Within r²SCAN-D4/SMD//B3LYP-D4, the aqueous cleavage of the Sn-O bond of Sn(CH3)(OH)2-OSn(OH)2CH3 (a cluster model of a tin-oxo resist) by HF2⁻ with NH4⁺ (explicit solvation by 3 extra waters, 1 molar etchant in preassociated form, bond from metal to entering group formed first) (remark: this method missed its lab check; includes the metal's uptake of water; the metal may hold too few waters; forms with a further bridge, which can be much lower, were left out) is found to have a ΔG of INT3 vs. separated reactants (bond intact, new ligand other than H2O on the metal, 25 °C) of -85.0 kJ/mol, a free energy of the Sn–O bond-breaking transition state TS4 relative to the isolated reactants at 25 °C of -49.5 kJ/mol and a Gibbs free energy of the product complex relative to the separated reactants at 25 °C of -64.4 kJ/mol.

Within LC-ωPBE-D3(BJ)/SMD//B3LYP-D4, cleavage of SiH2(NH2)-H at its Si-H bond by the HF2⁻ anion in water, a cluster model of hydrogen-rich nitride or polysilazane (plus 3 explicit H2O, etchant conc. 1 M, proceeding associatively) (remark: this method missed its lab check) is found to have a G_rel of intermediate 3 (bond cleaved, new substituent on the central atom, 25 °C, zero at isolated reactants) of 27.4 kJ/mol, a G(TS4) − G(separated reactants) for H transfer at 25 °C of 42.1 kJ/mol and a Gibbs free energy of the product complex relative to the separated reactants at 25 °C of -75.0 kJ/mol.

the cleavage of the Si–N bond by aqueous HF2⁻ in the SiF3-N(CH3)SiH3 cluster model of SiCN (plus 3 explicit H2O, etchant conc. 1 M, proceeding associatively) was studied in PBE0-D3(BJ)/SMD//B3LYP-D4 (remark: this method missed its lab check), where its relative Gibbs energy of intermediate 3 (adduct, 25 °C, separated reactants = 0) equals -45.9 kJ/mol, its ΔG(TS4) vs. separated reactants (Si-N breaks, H transfer, 25 °C) equals -24.4 kJ/mol and its Gibbs free energy of the product complex relative to the separated reactants at 25 °C equals -59.6 kJ/mol.

the cleavage of the Si–N bond by aqueous H2F3⁻ in the Si(CH3)(NH2)2-NHSiH3 cluster model of SiCN (plus 3 explicit H2O, etchant conc. 1 M, proceeding associatively) was studied in ωB97M-V/C-PCM//B3LYP-D4 (remark: this method missed its lab check), where its relative Gibbs energy of intermediate 3 (adduct, 25 °C, separated reactants = 0) equals -31.8 kJ/mol, its ΔG(INT4) vs. separated reactants (adduct, 25 °C) equals -0.2 kJ/mol, its TS5 Gibbs free energy w.r.t. reactants at infinite separation (H transfer, 25 °C) equals -3.1 kJ/mol, its G_rel of the 5th intermediate (adduct, T = 25 °C, referenced to separated reactants) equals -9.2 kJ/mol, its ΔG(TS6, Si–N cleavage) vs. separated reactants at 25 °C equals -4.0 kJ/mol and its Gibbs free energy of the product complex relative to the separated reactants at 25 °C equals -53.7 kJ/mol.

Within PBE0-D3(BJ)/SMD//B3LYP-D4, aqueous Si–N bond breaking in SiF3–N(SiH3)2 (model cluster for silicon nitride) by H2O2 without breaking H2O2's O–O bond (plus 3 explicit H2O, etchant conc. 1 M, proceeding associatively) (remark: this method missed its lab check) is found to have a relative Gibbs energy of intermediate 3 (adduct, 25 °C, separated reactants = 0) of 13.4 kJ/mol, a relative Gibbs energy of TS4 (Si-O bond forming, 25 °C, separated reactants = 0) of 42.7 kJ/mol, a ΔG(INT4) vs. separated reactants (adduct, 25 °C) of 32.8 kJ/mol, a free energy of TS5 (3 H transfers) relative to isolated reactants at 25 °C of 36.5 kJ/mol, a G_rel of the 5th intermediate (adduct, T = 25 °C, referenced to separated reactants) of 21.5 kJ/mol and a Gibbs energy of the sixth transition state relative to the separated reactants (Si-N breaks and H transfer, 25 °C) of 42.6 kJ/mol.

Within PBE0-D3(BJ)/SMD//B3LYP-D4, Si-N cleavage at Si(NH2)2-NH in the silicon nitride ring model Si(NH2)2NH(SiH2NH)3 by HF + H3O⁺ (aq) (associative route in 1 M pre-associated etchant with 3 extra explicit solvent waters) (remark: this method missed its lab check) is found to have a relative Gibbs energy of intermediate 3 (adduct, 25 °C, separated reactants = 0) of -78.4 kJ/mol, a relative Gibbs energy of TS4 (Si-F bond forming, 25 °C, separated reactants = 0) of -34.8 kJ/mol, a ΔG(INT4) vs. separated reactants (adduct, 25 °C) of -117.5 kJ/mol, a relative free energy ΔG of the Si–N bond-breaking transition state TS5 at 25 °C (separated reactants taken as zero) of -75.3 kJ/mol and a Gibbs free energy of the product complex relative to the separated reactants at 25 °C of -136.2 kJ/mol.

the aqueous cleavage of the Ge-O bond of Ge(OH)F2-OSiH3 (a cluster model of SiGe's oxide) by OH⁻ (3 further explicit waters, etchant at 1 mol/L, associative path) was studied in PBE0-D3(BJ)/SMD//B3LYP-D4 (remark: this method missed its lab check), where its relative Gibbs energy of intermediate 3 (adduct, 25 °C, separated reactants = 0) equals -60.7 kJ/mol, its G(TS4) − G(separated reactants) at 25 °C (TS4 involving 2 H transfers) equals -32.7 kJ/mol, its ΔG(INT4) vs. separated reactants (adduct, 25 °C) equals -46.8 kJ/mol, its relative free energy ΔG of the Ge–O bond-breaking transition state TS5 at 25 °C (separated reactants taken as zero) equals -45.6 kJ/mol and its Gibbs free energy of the product complex relative to the separated reactants at 25 °C equals -82.4 kJ/mol.

the aqueous cleavage of the Si-O bond of Si(NH2)(OH)2-OSiH3 (a cluster model of silicon oxynitride) by two HF (3 further explicit waters, etchant at 1 mol/L, its parts already together, associative path) was studied in r²SCAN-D4/SMD//B3LYP-D4 (remark: this method missed its lab check), where its relative Gibbs energy of intermediate 3 (adduct, 25 °C, separated reactants = 0) equals -30.7 kJ/mol, its free energy of the Si–O bond-breaking transition state TS4 relative to the isolated reactants at 25 °C equals -16.8 kJ/mol and its Gibbs free energy of the product complex relative to the separated reactants at 25 °C equals -60.4 kJ/mol.